VMoSe3S (space group P3m1), at 1 GPa by HSE06 -> magnetic moment 0.2 μB/atom
CoRuAl2 (space group P4/mmm) by PET-OMat-S (machine-learned potential) -> elastic constant C44 120.9 GPa, Poisson's ratio (Hill average) 0.262, longitudinal speed of sound in a polycrystal 6.715 km/s, transverse speed of sound in a polycrystal 3.813 km/s, elastic Debye temperature 541.6 K
Zn₃SiTe (space group Pmmm) by LDA -> density of states within about 0.2 eV of the Fermi level 0.285 states/eV per atom
NaLiNb₂Se₆ (space group R32), at 3 GPa by GGA-PBE -> volume 23 Å³/atom